First-principles data

| Crystal | Symmetry | Theory | Remark | Shear modulus (Hill average) [GPa] | Young's modulus (Hill average) [GPa] | Elastic constant C11 [GPa] | Elastic constant C12 [GPa] | Elastic constant C13 [GPa] | Elastic constant C33 [GPa] |
|---|---|---|---|---|---|---|---|---|---|
| MnPb$_{4}$Rh$_{2}$ | P4/mmm, No. 123 | MACE-MPA-0 (machine-learned potential) | not the ground state | 22.16 | 60.16 | 104.9 | 57.75 | 50.78 | 104.5 |